DFT results

Calculations on hexagonal carbon(0001) on tetragonal germanium dioxide (100) with r²SCAN+rVV10 (remark: this method failed a lab check: work of separation) yield a work per unit area to separate the interface into two free surfaces of 0.32 J m⁻². With r²SCAN, we obtain for crystalline TaTiC2 on top of hafnium oxide, interfacial oxygen 4.5 nm⁻² (remark: a learned potential made the glass) a work function Φ of the detached electrode of 5.070 eV. Calculations on P21/c MoO2(10-1) on Cc Cu2SiS3(010) with r²SCAN+rVV10 (remark: this method failed a lab check: work of separation) yield a work per unit area to separate the interface into two free surfaces of 1.64 J m⁻². With r²SCAN+rVV10, we obtain for thallium antimony telluride (0001) on silicon(111) a shortest nearest-neighbour distance across the interface of 2.57 Å. With r²SCAN+rVV10, we obtain for SiGe(110) on beryllium telluride (110) a reversible work per unit area to separate the interface into two free surfaces of 1.74 J m⁻², a smallest atom-to-atom distance between the two slabs of 2.24 Å and an interface dipole Δ of 0.57 eV. With HSE, we obtain for TiSi(111)/Si(001), F interstitial at the interface (at a coverage of 1.12 × 10¹⁴ atoms cm⁻²) (remark: another sort of site lies lower; a nearly equal site gives another shift; an idealized interface; the same calculation in r2SCAN failed its lab check) an interstitial site energy in the bulk-like region of Si, referenced to the main interfacial site of 1.91 eV, an energy difference, interfacial interstitial minus principal interface site of 0.00 eV, an energy of the dopant on an interfacial Si site with respect to the main interface site of -0.31 eV and an energy difference, bulk interstitial in TiSi minus principal interface site of 2.88 eV. Calculations on hafnium(0001) on tetragonal lead titanate (100) with r²SCAN+rVV10 yield a shortest nearest-neighbour distance across the interface of 2.06 Å and an interface dipole Δ of 1.12 eV. With r²SCAN, we obtain for C substituting for Si at the HfSi2(010)/Si(001) interface (at a coverage of 1.69 × 10¹⁴ atoms cm⁻²) (remark: another sort of site lies lower; the contact is strongly strained; a lone dopant may differ; an idealized interface; this method failed its lab check) a relative energy E_rel on an interior Si lattice site (main interface site taken as zero) of 0.37 eV, a substitutional impurity energy in the seventh atomic plane of silicon, referenced to the principal interface site of 0.34 eV, a dopant energy on the Si lattice site in the third Si atomic layer from the interface, relative to the primary interface site of 0.29 eV, a substitutional impurity energy in the second atomic plane of silicon, referenced to the principal interface site of 0.32 eV, a relative energy when substituting for Si in the first Si atomic layer (main interface site = 0) of 0.00 eV and an energy difference, interfacial interstitial minus principal interface site of -0.14 eV. With HSE06 + SOC, we obtain for a HgxCd1−xS (x = 0.6875)/MgS1−xSex (x = 0.875) heterostructure, pseudomorphic on InP(001) a ΔEc (MgS0.125Se0.875 relative to Hg0.6875Cd0.3125S) of 2.010 eV, a ΔEv (Hg0.6875Cd0.3125S relative to MgS0.125Se0.875) of 0.753 eV, a theoretical energy gap of Hg0.6875Cd0.3125S of 0.813 eV and a theoretical energy gap of MgS0.125Se0.875 of 3.575 eV. Calculations on a TiRu/gallium phosphide (001) Schottky contact with r²SCAN with HSE06 band edges (remark: this method failed its lab check) yield a Schottky barrier to the conduction band of 0.96 eV and a Schottky barrier to the valence band of 1.28 eV. With r²SCAN with HSE06 band edges, we obtain for ScH2 on O-terminated diamond(001) (remark: this method failed its lab check) a Schottky barrier to the conduction band of 3.80 eV and a Schottky barrier to the valence band of 1.49 eV. With r²SCAN with hybrid band edges, we obtain for Er2Zr2O7/gallium nitride (remark: a learned potential made the glass; this method failed a lab check: barrier for electrons; 4f levels left out) an electron tunneling barrier of 1.38 eV. Calculations on a RuGa/β-Ga2O3(010) Schottky contact with r²SCAN with HSE06 band edges (remark: this method failed its lab check) yield a Schottky barrier to the conduction band of 0.56 eV and a Schottky barrier to the valence band of 3.63 eV. Calculations on monolayer SnS on Ag(100) with r²SCAN+rVV10 with HSE06 band edges (remark: this method failed a lab check: a barrier's change between two contacts, against spectra) yield a Schottky barrier to the conduction band of 0.721 eV and a Schottky barrier to the valence band of 1.416 eV. Calculations on an AlxGa1−xP (x = 0.75)/aluminum phosphide heterostructure, pseudomorphic on GaP(001) with HSE06 + SOC yield a ΔEc (AlP relative to Al0.75Ga0.25P) of -0.150 eV, a ΔEv (Al0.75Ga0.25P relative to AlP) of 0.148 eV, a theoretical energy gap of Al0.75Ga0.25P of 2.206 eV and a theoretical energy gap of AlP of 2.204 eV. With r²SCAN+rVV10, we obtain for CuAl(001) on ErAuSn(110) (remark: this method failed a lab check: work of separation) a work per unit area to separate the interface into two free surfaces of 2.33 J m⁻². Calculations on Pt2Te3(0001)/barium chloride (001) with r²SCAN+rVV10 with HSE06 band edges (remark: this method failed a lab check: a barrier's change between two metals on one substrate) yield a Schottky barrier to the conduction band of 3.53 eV and a Schottky barrier to the valence band of 2.72 eV. With r²SCAN+rVV10, we obtain for dicobalt silicide (001) on titanium nitride (100) a work per unit area to separate the interface into two free surfaces of 2.37 J m⁻², a shortest nearest-neighbour distance across the interface of 1.89 Å and a Φ(Co2Si) − Φ(TiN) of 2.02 eV. Calculations on nickel germanide (001)/Ca4As2O(101) with r²SCAN+rVV10 with HSE06 band edges (remark: this method failed a lab check: a barrier's change between two metals on one substrate) yield a Schottky barrier to the conduction band of 1.01 eV and a Schottky barrier to the valence band of 0.85 eV. Calculations on Mg0.9Nb0.1O1.15/Si3Ge with dielectric-dependent PBE0 (remark: a learned potential made the glass; this method failed its lab check) yield a theoretical forbidden gap width of the dielectric of 5.755 eV. With r²SCAN, we obtain for amorphous Ga0.9Nb0.1O1.6 on Si (remark: a learned potential made the glass; this method failed its lab check) a gate dielectric density of 4.768 g cm⁻³ and an insulator ε∞ of 3.404. Calculations on a ScPd3/zinc selenide (110) Schottky contact with r²SCAN with HSE06 band edges (remark: this method failed its lab check) yield a Schottky barrier to the conduction band of 0.60 eV and a Schottky barrier to the valence band of 1.69 eV. With r²SCAN+rVV10, we obtain for TbNiSb(110) on Ba3P4(100) a shortest nearest-neighbour distance across the interface of 2.21 Å. With r²SCAN+rVV10 with HSE06 band edges, we obtain for P-4m2 InGaSb2(001) [zincblende (100)] on I4/mmm K2HgO2(001) a ΔEv (InGaSb2 relative to K2HgO2) of 2.78 eV and a ΔEc (InGaSb2 relative to K2HgO2) of -0.39 eV.